Calculated properties

r2SCAN+rVV10 predicts that TiF4 adsorbed on bare monoclinic HfO2(-111) (coverage 0.76 per nm², intact) has a shortest bond from adsorbate F to surface Hf of 2.12 Å, a shortest bond from adsorbate Ti to surface O of 1.82 Å and a largest change in Ti–F bond distance upon adsorption of 0.311 Å.